Computed values

| crystal | space group | case | method | size of cubic forces relative to harmonic forces in per cent for classical thermal motion | % of heat-carrying phonon scattering from 4ph processes | percentage contribution of tunneling to thermal conductivity |
|---|---|---|---|---|---|---|
| NiSO4 | Cmcm | at 600 K | r2SCAN+U | 18 | 15 | 7 |